{"formula": "Sc2Cu2S5", "sg": "P42/m", "xc": "r²SCAN", "remark": "without LO-TO splitting", "highest-frequency Γ mode without LO–TO splitting [cm-1]": 344}
{"formula": "MnFe4Co2Pd", "sg": "I4/mmm", "xc": "MACE-MPA-0 (machine-learned potential)", "remark": "without LO-TO splitting", "highest-frequency Γ mode without LO–TO splitting [cm-1]": 293}
{"formula": "FePd8", "sg": "I4/mmm", "xc": "SevenNet-l3i5 (machine-learned potential)", "remark": "without LO-TO splitting", "highest-frequency Γ mode without LO–TO splitting [cm-1]": 193}
{"formula": "Sc4AuNi2Zn", "sg": "R-3m", "xc": "GGA-PBEsol", "remark": "without LO-TO splitting", "highest-frequency Γ mode without LO–TO splitting [cm-1]": 248}
{"formula": "GeSeS", "sg": "P4/mbm", "xc": "HSE", "remark": "without LO-TO splitting", "highest-frequency Γ mode without LO–TO splitting [cm-1]": 501}
{"formula": "Sr2Hf2ZrO8", "sg": "C2/m", "xc": "MACE-MPA-0 (machine-learned potential)", "remark": "without LO-TO splitting", "highest-frequency Γ mode without LO–TO splitting [cm-1]": 605}
{"formula": "LaSiNbO6", "sg": "P-31c", "xc": "GGA-PBEsol", "remark": "without LO-TO splitting", "highest-frequency Γ mode without LO–TO splitting [cm-1]": 780}
{"formula": "Ti2Mo2C3N", "sg": "R-3m", "xc": "GGA-PBEsol", "remark": "without LO-TO splitting", "highest-frequency Γ mode without LO–TO splitting [cm-1]": 705}
{"formula": "CaHgAl4Ge2", "sg": "R-3m", "xc": "PET-OMat-S (machine-learned potential)", "remark": "without LO-TO splitting", "highest-frequency Γ mode without LO–TO splitting [cm-1]": 292}
{"formula": "Sc2TaNbO8", "sg": "P2", "xc": "MACE-MPA-0+D3(BJ) (machine-learned potential)", "remark": "without LO-TO splitting", "highest-frequency Γ mode without LO–TO splitting [cm-1]": 806}
{"formula": "BaMg2Si2O7", "sg": "C2/c", "case": "+4.5% biaxial strain in the (001) plane", "xc": "r²SCAN", "remark": "without LO-TO splitting", "highest-frequency Γ mode without LO–TO splitting [cm-1]": 1055}
{"formula": "Lu2ScInN", "sg": "P4/mmm", "xc": "PET-OMat-S (machine-learned potential)", "remark": "without LO-TO splitting", "highest-frequency Γ mode without LO–TO splitting [cm-1]": 429}
{"formula": "CdHg3STe3", "sg": "Amm2", "xc": "GGA-PBEsol", "remark": "without LO-TO splitting", "highest-frequency Γ mode without LO–TO splitting [cm-1]": 224}
{"formula": "α-NbO2", "sg": "I41/a", "case": "at 6 GPa", "xc": "HSE", "remark": "without LO-TO splitting", "highest-frequency Γ mode without LO–TO splitting [cm-1]": 859}
{"formula": "ordered W1.5Mo1.5Ni", "sg": "P4mm", "xc": "HSE", "remark": "without LO-TO splitting", "highest-frequency Γ mode without LO–TO splitting [cm-1]": 264}
{"formula": "Si3CSe8", "sg": "C2", "xc": "GGA-PBEsol", "remark": "without LO-TO splitting", "highest-frequency Γ mode without LO–TO splitting [cm-1]": 636}